Simulation summary

Q: What does HSE06 give for a Cu dopant on a Ga site in CaRh₃GaGe [P6̄m2] (1-in-6 replacement)?
A: The average DOS within approximately ±0.4 eV of the Fermi level is 0.352 states/eV per atom.